compound	symmetry	lab value	method	result
BaI$_{4}$	Cm	-	r2SCAN	density 4.50 g/cm³; energy above competing phases 21 meV/atom; cohesive energy 2.65 eV/atom
InMg$_{3}$S$_{4}$	P4/mmm	-	r²SCAN+rVV10	density 3.48 g/cm³; energy above competing phases 83 meV/atom; cohesive energy 3.92 eV/atom; states at Fermi level 0.07 per eV per atom
P$_{2}$Se$_{6}$Sr$_{2}$	P2$_{1}$/c	-	r2SCAN	density 4.31 g/cm³; energy above competing phases -146 meV/atom; cohesive energy 3.69 eV/atom
AlRe$_{2}$Si	P4mm	-	r2SCAN	density 12.99 g/cm³; cohesive energy 6.12 eV/atom; states at Fermi level 0.34 per eV per atom
perovskite-type RbNbO3	Amm2	-	r²SCAN+rVV10	density 5.55 g/cm³; energy above competing phases -58 meV/atom; cohesive energy 5.99 eV/atom
TiNb16Cu	P-31m	-	r2SCAN	density 8.36 g/cm³; cohesive energy 6.14 eV/atom; states at Fermi level 1.201 per eV per atom
GeIrP	P2$_{1}$3	-	r2SCAN	density 9.76 g/cm³; cohesive energy 5.06 eV/atom; states at Fermi level 0.462 per eV per atom
HN$_{2}$Ti$_{3}$	Immm	-	r2SCAN	density 5.08 g/cm³; energy above competing phases 33 meV/atom; cohesive energy 5.82 eV/atom; states at Fermi level 0.44 per eV per atom
Sn2TaS2	R-3m	-	vdW-DF-cx	density 7.27 g/cm³; states at Fermi level 0.617 per eV per atom
FeH$_{3}$Rb	P6$_{3}$/mmc	-	r2SCAN	density 3.33 g/cm³; energy above competing phases 22 meV/atom; cohesive energy 2.58 eV/atom; states at Fermi level 0.31 per eV per atom
Ac$_{2}$Hf$_{3}$O$_{9}$	C2/m	-	r2SCAN	density 9.00 g/cm³; cohesive energy 7.45 eV/atom
KMgSb	P4/nmm	-	r²SCAN+rVV10	density 3.27 g/cm³; energy above competing phases -128 meV/atom; cohesive energy 2.59 eV/atom
AgBa$_{2}$Bi	Fm$\bar{3}$m	-	r2SCAN	density 6.58 g/cm³; energy above competing phases 52 meV/atom; cohesive energy 3.10 eV/atom
FRb	F$\bar{4}$3m	FRb (Fm-3m): cohesive energy 3.68 eV per atom; FRb (rock salt, Fm-3m): density 3.843 g/cm³ (polycrystal)	r2SCAN	density 2.90 g/cm³; energy above competing phases 122 meV/atom; cohesive energy 3.56 eV/atom
O$_{3}$ZnZr	R3c	-	r2SCAN	density 5.82 g/cm³; energy above competing phases 87 meV/atom; cohesive energy 5.95 eV/atom
BaH$_{2}$I$_{2}$Sr	P4mm	-	r2SCAN	density 4.79 g/cm³; cohesive energy 3.23 eV/atom
ErTlTe2	No. 166	density 7.58 g/cm³ (α-NaFeO2 type, X-ray density)	r²SCAN+rVV10	density 7.74 g/cm³; energy above competing phases -52 meV/atom
CdF$_{6}$Pb	R$\bar{3}$	-	r2SCAN	density 5.76 g/cm³; energy above competing phases -21 meV/atom; cohesive energy 3.35 eV/atom
Be7B	Fm-3m	-	r2SCAN	density 2.00 g/cm³; cohesive energy 3.86 eV/atom; states at Fermi level 0.222 per eV per atom
GaTh$_{3}$	Cmcm	-	PBE	density 10.75 g/cm³; energy above competing phases 96 meV/atom; cohesive energy 5.55 eV/atom; states at Fermi level 1.30 per eV per atom
BrF$_{2}$GeK	P2$_{1}$	-	r²SCAN+rVV10	density 3.14 g/cm³; energy above competing phases 98 meV/atom; cohesive energy 3.77 eV/atom
CaI$_{4}$Si	P2$_{1}$/m	-	r²SCAN+rVV10	density 4.29 g/cm³; energy above competing phases 164 meV/atom; cohesive energy 3.08 eV/atom
B$_{2}$CsO$_{6}$Sb	R$\bar{3}$c	-	r2SCAN	density 4.27 g/cm³; energy above competing phases 4 meV/atom; cohesive energy 5.47 eV/atom
Cs$_{2}$O$_{7}$U$_{2}$	C2/m	-	r2SCAN	density 6.48 g/cm³; energy above competing phases 7 meV/atom; cohesive energy 5.96 eV/atom
TiW2NiB3	C2/m	-	r²SCAN+rVV10	density 11.80 g/cm³; energy above competing phases 35 meV/atom; cohesive energy 7.14 eV/atom; states at Fermi level 0.41 per eV per atom
SrCu4Se4	P-3m1	-	r2SCAN	density 6.05 g/cm³; cohesive energy 3.60 eV/atom; states at Fermi level 0.121 per eV per atom
CdZr(BO3)2	R-3	-	r2SCAN	density 4.86 g/cm³; energy above competing phases -4 meV/atom; cohesive energy 6.33 eV/atom
orthorhombic BaI$_{2}$	-	density 5.15 g/cm³ (orthorhombic, 298 K), cohesive energy 237 kcal/mol, or 3.426 eV per atom	r²SCAN+rVV10	density 5.19 g/cm³; energy above competing phases -304 meV/atom; cohesive energy 3.81 eV/atom
NPdTi$_{2}$	P6$_{3}$/mmc	-	r2SCAN	density 7.09 g/cm³; energy above competing phases 53 meV/atom; cohesive energy 5.81 eV/atom; states at Fermi level 0.78 per eV per atom
CdK$_{2}$O$_{7}$P$_{2}$	C2/c	-	r2SCAN	density 3.64 g/cm³; energy above competing phases -25 meV/atom; cohesive energy 4.79 eV/atom
Ag$_{12}$Al$_{2}$Cd$_{3}$Mg$_{3}$	R$\bar{3}$m	-	r2SCAN	density 8.29 g/cm³; energy above competing phases 17 meV/atom; cohesive energy 2.60 eV/atom; states at Fermi level 0.25 per eV per atom
InNi$_{2}$SbTi$_{2}$	P$\bar{4}$m2	-	r2SCAN	density 7.25 g/cm³; energy above competing phases -38 meV/atom; cohesive energy 4.48 eV/atom